DFT results

[HSE06 on r²SCAN geometries] amorphous InGaZnO4 of low density (5.53 g/cm³), Ga atom (bonded to 4 O; 3.64 Å from the defect) at an O vacancy holding two H (charge +2; as one H on metal and a hydroxyl; the missing O was bonded to 2 In and 2 Zn; nearest metals In at 1.9 Å, In at 2.1 Å, Zn at 2.4 Å, Zn at 3.1 Å and Ga at 3.6 Å) (remark: such values missed their lab check; a learned potential made the glass): quadrupole interaction constant C_Q of the ⁷¹Ga nucleus = -25.3 MHz